Q: What does SevenNet-l3i5 (machine-learned potential) give for HfNi$_{2}$Si$_{2}$Ti (space group Amm2) (remark: doubtful: it relaxed to a cell whose proportions differ from the given one's by over 8%)?
A: The volume is 14.4 Å³/atom.